Computed values

Cl diffusion along the coincidence interface of Mo(110) with Ti-terminated TiN(111) (14:13 lattice match, 0.8° rotation, strains of 0.2% and -2.7% in TiN) was studied in PBEsol (remark: the same calculation in r2SCAN missed its lab check; an idealized interface), where its activation energy including any defect formation (along [-111]) equals 2.55 eV, its activation energy including any defect formation (along [1-12]) equals 2.55 eV, its activation energy in the easiest direction minus the bulk's equals -0.61 eV and its activation energy in the easiest direction minus the bulk's, plus the segregation energy equals -1.95 eV.
Within r2SCAN, an In atom (neighbours O at 2.07, 2.15, 2.21, 2.22, 2.24 and 2.27 Å; nearest metal Ga at 3.04 Å; 3.03 Å from the defect) at interstitial H (charge 0; as H on metal; nearest metals Zn at 1.7 Å, Zn at 1.8 Å, In at 3.0 Å, Zn at 3.1 Å and Ga at 3.5 Å) in InGaZnO<sub>4</sub> (amorphous, low density, 5.24 g/cm³) (remark: a learned potential made the glass; the structure isn't a minimum in HSE06; this method's Ga and In couplings were 30 to 70% too small in two measured radicals; the isotropic part lacks core polarization; this form is never the stable one in HSE06) is found to have an isotropic ¹¹⁵In hyperfine coupling of -24.3 MHz, a principal ¹¹⁵In hyperfine value (smallest in size) of -24.1 MHz, a principal ¹¹⁵In hyperfine value (middle in size) of -24.2 MHz and a principal ¹¹⁵In hyperfine value (largest in size) of -24.5 MHz.
A surface O atom (bonded to Si, and to Al of the adsorbate; 0.4 Å below the adsorbate-free surface's top heavy atom) beside reacted AlMe3 (split into C2H6Al (on O) and CH3 (on Si)) on amorphous SiO<sub>2</sub> with 4.1 Si-CH<sub>3</sub> groups/nm² (at a coverage of 0.69/nm²) was studied in r2SCAN ΔSCF on r2SCAN+rVV10 geometries (remark: its lab check passed, but had no case like this; one small patch, and a learned potential made the glass; other products may be lower), where its core-level O 1s binding energy (from the vacuum level of the adsorbate-free surface, calibrated to one measured line) equals 536.31 eV, its core-level O 1s binding-energy shift (relative to the substrate's own line) equals -1.03 eV, its initial-state part of the O 1s shift (relative to the substrate's own line) equals -0.89 eV and its final-state (screening) part of the O 1s shift (relative to the substrate's own line) equals -0.14 eV.
SiH2(NHtBu)2 adsorbed on hydroxylated monoclinic HfO2(-111), with 2.3 terminal OH and 2.3 bridging OH per nm² (coverage 0.76 × 10¹⁴ cm⁻², molecular state) was studied in RPBE-D3//r2SCAN+rVV10 (remark: not checked against measurements), where its adsorption energy (negative if bound) equals -1.25 eV.
Within rev-vdW-DF2, CF<sub>3</sub>C(O)<sub>2</sub>CHC(O)O(a) → CF<sub>3</sub>C(O)<sub>2</sub>CHCO(a) + O(a) on the Cu(111) facet (remark: this method missed its lab check) is found to have an activation barrier from the adsorbed reactant of 0.77 eV.
Within r2SCAN, vacancy-mediated silver diffusion in zirconium nitride (Fm-3m) (Zr-site substitutional–vacancy pair, vacancy also on the Zr site) (remark: not checked against measurements; activation energies built on it missed their lab check) is found to have a migration barrier (in all three dimensions) of 3.34 eV and a top of the highest hop in which the guest moves (above the lowest guest-vacancy pair) of 0.48 eV.
Within r2SCAN+rVV10//rev-vdW-DF2, the reaction NH3* + O* → NH2* + OH* on Ru(0001) (remark: not checked against measurements) is found to have a reaction energy (each species adsorbed separately) of 0.57 eV.
Within LAK on r2SCAN geometries, an H atom (of a hydroxyl; nearest O at 0.987 and 1.84 Å; its O has In at 2.12 Å (which has 5 O), In at 2.28 Å (6 O), In at 2.30 Å (6 O)) at interstitial H (charge +1; as a hydroxyl; nearest metals In at 2.4 Å, Ga at 2.7 Å, In at 2.7 Å, In at 2.8 Å and In at 2.9 Å) in non-crystalline In-Ga oxide of metal composition In:Ga = 3:1 (remark: such values missed their lab check, which had only other elements; a learned potential made the glass) is found to have a quadrupole coupling C_Q of ²H of 0.229 MHz and a field-gradient asymmetry η of 0.03.
the reaction Ir(C2H4)2(Cp)* + O* → Ir(cyclo[CCHCHCHCH])(C2H4)2* + OH* on Ir(111) was studied in harmonic transition-state theory on r2SCAN+rVV10//rev-vdW-DF2 (remark: the same calculation in rev-vdW-DF2 missed its lab check on barriers; a lower path, on which other bonds change too, may exist), where its log10 of the forward rate constant in s⁻¹ (200 °C, per site at unit coverages) equals 6.1, its log10 of the forward rate constant in s⁻¹ (300 °C, per site at unit coverages) equals 7.3, its log10 of the forward rate constant in s⁻¹ (400 °C, per site at unit coverages) equals 8.2 and its log10 of the backward rate constant in s⁻¹ (300 °C, per site at unit coverages) equals -15.9.
the reaction Ni(tmeda)Cl2* + Al* → Ni(tmeda)Cl* + AlCl* on Al/Ni-terminated NiAl(110) (tmeda: tetramethylethylenediamine) was studied in RPBE//rev-vdW-DF2, where its activation barrier from the separately adsorbed reactants equals 0.02 eV.
The reaction Mg(C5H5)2(g) + H* → MgC5H5* + C5H6(g) (exchange with a surface group; the molecule's C atom bonds to the surface group's H atom, and the rest of the molecule stays on the surface) at a surface N adatom on 2×2-reconstructed In<sub>0.25</sub>Ga<sub>0.75</sub>N(0001) surface with N adatoms and H coverage (slab model with a 1.11 nm² lateral cell) was studied in RPBE//r2SCAN+rVV10 (remark: not checked against measurements; one random arrangement of the alloy), where its adsorption energy before reaction (negative if bound) equals 0.06 eV, its reaction energy (from the separated reactants to the separated products) equals 0.75 eV, its reaction energy (from the separated reactants to the adsorbed products, before desorption) equals 1.18 eV and its desorption energy of the gaseous product equals -0.43 eV.
The Mg<sub>Si</sub>–Vac<sub>N</sub> pair in β-silicon nitride (charge +1, Cs symmetry, local vibrational mode: the 2nd highest of 2, mostly of atoms other than the defect's Mg) was studied in HSE06 at r2SCAN's lattice (remark: may lie within the host's longitudinal optical band), where its harmonic wavenumber equals 1192 cm-1.
Within harmonic transition-state theory on r2SCAN+rVV10//rev-vdW-DF2, the reaction Ta((CH3)3CN)(N(CH3)2)3* → Ta((CH3)3CN)(CH3NCH2)(N(CH3)2)2* + H* on Si-terminated TaSi2(10-12) (remark: the same calculation in rev-vdW-DF2 missed its lab check on barriers) is found to have a log10 of the forward rate constant in s⁻¹ (200 °C) of -0.6, a log10 of the forward rate constant in s⁻¹ (300 °C) of 1.7, a log10 of the forward rate constant in s⁻¹ (400 °C) of 3.3, a log10 of the backward rate constant in s⁻¹ (300 °C, per site at unit coverages) of -1.7 and a log10 of the reaction probability per collision from the gas (300 °C) of 0.0.
Al(CH<sub>3</sub>CH(CH<sub>2</sub>)CH<sub>3</sub>)2Br(ads) on Al<sub>3</sub>Ta(110) (Al termination) was studied in RPBE//rev-vdW-DF2 (remark: the same calculation in rev-vdW-DF2 missed its lab check; some starts fell apart, so it may be short-lived), where its adsorption energy (negative if bound) equals -0.20 eV and its formation energy (against Al(s), HBr(g), CH4(g) and H2(g)) equals 5.04 eV.
Within scalar-relativistic r2SCAN, an isolated pair of neutral Sn atoms (lowest electronic state found, head-on collision, by centre-of-mass energy) (remark: not checked against measurements) is found to have a distance of closest approach (at 1 eV) of 2.056 Å, a distance of closest approach (at 3 eV) of 1.951 Å, a distance of closest approach (at 10 eV) of 1.745 Å, a distance of closest approach (at 30 eV) of 1.507 Å, a distance of closest approach (at 100 eV) of 1.233 Å and a distance of closest approach (at 300 eV) of 0.991 Å.
Interstitial Pd in beta-Ga2O3 (C2/m) was studied in HSE06, where its distance from the Pd atom to its nearest neighbour, O (charge +4) equals 1.95 Å, its distance from the Pd atom to its nearest neighbour, O (charge +2) equals 1.94 Å, its distance from the Pd atom to its nearest neighbour, O (charge +1) equals 1.98 Å and its distance from the Pd atom to its nearest neighbour, O (charge 0) equals 1.97 Å.